At the r2SCAN level, Zr4Fe5Al (#123) shows a reflectivity at 450 nm of 54 %, a reflectivity at 550 nm of 53 %, a reflectivity at 633 nm of 56 % and a reflectivity at 650 nm of 56 %. According to r2SCAN, CaPdGa2Al (Imm2) has a reflectivity at 450 nm of 48 %, a reflectivity at 550 nm of 66 %, a reflectivity at 633 nm of 66 % and a reflectivity at 650 nm of 65 %. According to r2SCAN+rVV10, SnBi (C2/m) has a reflectivity at 450 nm of 85 %, a reflectivity at 550 nm of 86 %, a reflectivity at 633 nm of 86 % and a reflectivity at 650 nm of 86 %. At the r2SCAN level, V2CrNi (P4/mmm) shows a reflectivity at 450 nm of 60 %, a reflectivity at 550 nm of 54 %, a reflectivity at 633 nm of 54 % and a reflectivity at 650 nm of 54 %. According to r2SCAN, Ba2Pd4GaSn (#164) has a reflectivity at 450 nm of 44 %, a reflectivity at 550 nm of 46 %, a reflectivity at 633 nm of 47 % and a reflectivity at 650 nm of 50 %. According to r2SCAN, Zr5Fe4Ag (#123) has a reflectivity at 450 nm of 52 %, a reflectivity at 550 nm of 52 %, a reflectivity at 633 nm of 53 % and a reflectivity at 650 nm of 53 %. According to r2SCAN, NiPd3Sb8 (R-3) has a reflectivity at 450 nm of 65 %, a reflectivity at 550 nm of 63 %, a reflectivity at 633 nm of 65 % and a reflectivity at 650 nm of 64 %. According to r2SCAN, ScRhPtIn (#119) has a reflectivity at 450 nm of 43 %, a reflectivity at 550 nm of 50 %, a reflectivity at 633 nm of 56 % and a reflectivity at 650 nm of 58 %. According to r2SCAN, Gd2CCl (#166) has a reflectivity at 450 nm of 27 %, a reflectivity at 550 nm of 22 %, a reflectivity at 633 nm of 22 % and a reflectivity at 650 nm of 21 %. According to r2SCAN, Sr2Pd2Pt2P3 (#119) has a reflectivity at 450 nm of 41 %, a reflectivity at 550 nm of 43 %, a reflectivity at 633 nm of 47 % and a reflectivity at 650 nm of 47 %. At the r2SCAN level, Ti2MnCo (#123) shows a reflectivity at 450 nm of 59 %, a reflectivity at 550 nm of 60 %, a reflectivity at 633 nm of 59 % and a reflectivity at 650 nm of 58 %. At the r2SCAN level, Ir2CuZn (C2/m) shows a reflectivity at 450 nm of 60 %, a reflectivity at 550 nm of 62 %, a reflectivity at 633 nm of 66 % and a reflectivity at 650 nm of 66 %. At the r2SCAN level, MgTi5Rh6 (#71) shows a reflectivity at 450 nm of 47 %, a reflectivity at 550 nm of 45 %, a reflectivity at 633 nm of 43 % and a reflectivity at 650 nm of 44 %. At the r2SCAN level, PdPt15Cu4 (#123) shows a reflectivity at 450 nm of 68 %, a reflectivity at 550 nm of 74 %, a reflectivity at 633 nm of 75 % and a reflectivity at 650 nm of 75 %. At the r2SCAN level, NiCu3 (#123) shows a reflectivity at 450 nm of 59 %, a reflectivity at 550 nm of 64 %, a reflectivity at 633 nm of 67 % and a reflectivity at 650 nm of 68 %. At the r2SCAN level, Sr2PdSn8 (#123) shows a reflectivity at 450 nm of 73 %, a reflectivity at 550 nm of 78 %, a reflectivity at 633 nm of 77 % and a reflectivity at 650 nm of 78 %.